Formula & Space group & System & Theory & Remark & Result \\
\hline
ScV2B6 & #191 & - & HSE06 & - & calculated VBM–CBM gap 0.0 eV \\
GaAt3 & C2/m & - & HSE06+D3(BJ) & - & G_VRH 9.75 GPa; Young's modulus E in the Hill approximation 24.97 GPa; maximum zone-centre vibrational frequency of the computational cell 181.1 cm^-1; Poisson's ratio from the Hill-averaged bulk and shear moduli 0.281 \\
Sc2H2IBr3 & P3m1 & - & PET-MAD-S 1.6+D3(BJ) (machine-learned potential) & - & G_VRH 22.20 GPa; Young's modulus E in the Hill approximation 54.95 GPa; second-order elastic constant C11 120.9 GPa; second-order elastic constant C12 32.47 GPa; second-order elastic constant C13 6.39 GPa; second-order elastic constant C33 38.71 GPa \\
MnFe2Pt3 & #10 & using the MnFe2Ni3 cell parameters & rVV10+SOC & doubtful & density of states within about 0.2 eV of the Fermi energy 1.223 states/eV per atom; highest spin magnetic moment among all atomic sites 1.147 μ_B; magnitude of the largest atomic orbital magnetic moment 0.063 μ_B \\
BSi2As & I-42d & - & HSE06 & - & volume per atom 16 Å³/atom \\
MgCo & P4/mmm & - & SCAN & - & density of states within about 0.2 eV of the Fermi energy 0.316 states/eV per atom; ⟨v_F⟩ 5.586 10⁵ m/s; spin polarization ratio near the Fermi energy -7.61 %; highest spin magnetic moment among all atomic sites 1.398 μ_B \\
GaAl5SbAs5 & #156 & -3% isotropic strain within the (0001) plane & evGW0@r2SCAN & - & calculated direct band gap 1.569 eV \\
HfRh2Pt & #123 & - & HSE06 & without LO-TO splitting & ω_max(Γ) 219 cm^-1 \\
Ba2SrPbTe4 & #10 & - & PBEsol & - & incompressibility 36 GPa \\
TiPt2Ga & #194 & - & SevenNet-l3i5 (machine-learned potential) & - & incompressibility 178 GPa \\
ZrNiCuAl & F-43m & - & EAM (force field) & - & lowest zone-center optical phonon frequency (negative if imaginary) 161.5 cm^-1 \\
HgCN2 & R-3m & - & vdW-DF2 & - & electron effective mass m* 0.42 m_e \\